Calculations on Ir3Au (space group Cmmm) (on the lattice of Pt3Au) with PBEsol (remark: doubtful) yield a mean Fermi velocity of 3.238 10⁵ m/s.
With SG4, we obtain for Mg4S2SeTe (space group Cm) a formation energy of -1.10 eV/atom.